Ga7AlAs8 (space group F-43m), Pt on Al's site, an ordered alloy; r2SCAN meta-GGA (remark: this charge state isn't settled); nearest-neighbour Pt–As distance, charge state +1: 2.41 Å; Pt off-site displacement, q = +1: 0.10 Å